Simulation summary

- α-cristobalite SiO2(101) with 4.9 single silanols per nm², band of the O-H stretch of hydrogen-bonded OH bonded to Si (2 modes per cell) at the reacting site before the step Hf-O-H* + SiH(NMe2)3 → Hf-O-SiH(NMe2)2* + HNMe2 (earlier: HfCl4 binds at O-H and loses Cl as HCl, then H2O replaces the grafted group's Cl with OH, releasing HCl (three times)), 1.6 nm² cell: DFT (PBEsol) (remark: not checked against measurements) out-of-plane IR intensity per cell 530 km/mol